Simulation summary

HSE run on MgHg4S5 [P3m1, No. 156] finished: computed minimum direct energy gap = 0.74 eV, computed band gap with SOC = 0.72 eV, computed direct gap E_g,dir with spin-orbit coupling included = 0.72 eV
r²SCAN run on MnSn3S6 [P21/m, No. 11] finished: computed minimum direct energy gap = 0.68 eV, computed band gap with SOC = 0.57 eV
HSE run on C15H10ClFO3S [P-1, No. 2] finished: computed minimum direct energy gap = 4.25 eV, computed band gap with SOC = 4.21 eV
HSE run on α-TiNBr finished: computed minimum direct energy gap = 1.60 eV, computed band gap with SOC = 1.60 eV